Calculated properties

rVV10 gives Se substituting for As in TeAsI (C2/m) (1 in 12) a calculated HOMO-LUMO energy gap ΔE_HL of 0.000 eV.
rVV10 gives Sb substituting for Sn (site 2 of 2) in Sn2PtS3Se3 (P3m1) (1 in 8) (remark: doubtful: the moment doesn't fit the electron count, so bands are partly filled on this k-mesh) a calculated HOMO-LUMO energy gap ΔE_HL of 0.000 eV.
PBEsol predicts that a neutral zinc antisite on the silicon site in Ag2ZnSiTe4 (I-42m) (cell size N_atoms = 32) has a calculated HOMO-LUMO energy gap ΔE_HL of 0.000 eV.
PBEsol predicts that a neutral Si vacancy in Mg2SnSiN4 (P2221) (32-atom cell) has a calculated HOMO-LUMO energy gap ΔE_HL of 0.000 eV.